Simulation summary

DFT-r2SCAN run on amorphous 1:2:1 indium-gallium-zinc oxide, O atom (bonded to 1 In and 3 Zn; 3.36 Å from the defect) at an O vacancy (charge +2; the missing O was bonded to 1 In, 1 Ga and 1 Zn; nearest metals Zn at 2.1 Å, Ga at 2.7 Å, In at 2.9 Å, Zn at 3.4 Å and Ga at 3.5 Å) (remark: not checked against measurements; a learned potential made the glass; includes a lasting rearrangement of the glass; without the cell's charged background, about 0.2 eV higher per unit of positive charge; with the core hole its sign may differ) finished: O 1s binding energy shift in the initial-state approximation, relative to the O mean in the pristine film = 0.22 eV, change in the atom's initial-state O 1s binding energy on introducing the defect = 0.14 eV
DFT-r2SCAN run on a-InGaZnO₄ model prepared by cooling at 3 K/ps, O atom (bonded to 3 In and 1 Zn; 3.84 Å from the defect) at interstitial H (charge +1; as a hydroxyl; nearest metals Ga at 2.3 Å, Ga at 2.7 Å, In at 2.8 Å, Zn at 2.9 Å and In at 3.0 Å) (remark: not checked against measurements; a learned potential made the glass; includes a lasting rearrangement of the glass; without the cell's charged background, about 0.2 eV higher per unit of positive charge; with the core hole its sign may differ) finished: O 1s binding energy shift in the initial-state approximation, relative to the O mean in the pristine film = 0.17 eV, change in the atom's initial-state O 1s binding energy on introducing the defect = 0.33 eV
DFT-r2SCAN run on amorphous 4:1:1 indium-gallium-zinc oxide, O atom (bonded to 3 In and 1 Zn; 3.80 Å from the defect) at an O vacancy holding one H (charge +1; as H on metal; the missing O was bonded to 3 In and 1 Zn; nearest metals Zn at 1.9 Å, In at 2.1 Å, In at 2.2 Å, In at 2.4 Å and In at 3.6 Å) (remark: not checked against measurements; a learned potential made the glass; without the cell's charged background, about 0.2 eV higher per unit of positive charge; with the core hole its sign may differ) finished: O 1s binding energy shift in the initial-state approximation, relative to the O mean in the pristine film = 0.33 eV, change in the atom's initial-state O 1s binding energy on introducing the defect = -0.10 eV
DFT-r2SCAN run on amorphous 2:2:1 indium-gallium-zinc oxide, O atom (bonded to 3 Ga; 3.52 Å from the defect) at interstitial H (charge -1; as H on metal; nearest metals In at 2.0 Å, Ga at 2.1 Å, In at 2.2 Å, Ga at 2.6 Å and Ga at 3.0 Å) (remark: not checked against measurements; a learned potential made the glass; usually not the lowest form at this charge; without the cell's charged background, about 0.2 eV higher per unit of positive charge; with the core hole its sign may differ) finished: O 1s binding energy shift in the initial-state approximation, relative to the O mean in the pristine film = -0.34 eV, change in the atom's initial-state O 1s binding energy on introducing the defect = -0.07 eV